First-principles data

Q: What does r²SCAN+U give for Bi17W3O33 (space group P1)?
A: The mean atomic volume is 16.1 A^3/atom.